DFT results

PBE gives Cr in Im-3m a density of states N(E) averaged over approximately EF ± 0.2 eV of 0.704 states/eV per atom, a mean Fermi speed of 5.188 10⁵ m/s, a polarization-averaged intraband plasma energy of 7.021 eV and a ρ × λ (directional average) of 5.962 10⁻¹⁶ Ω m².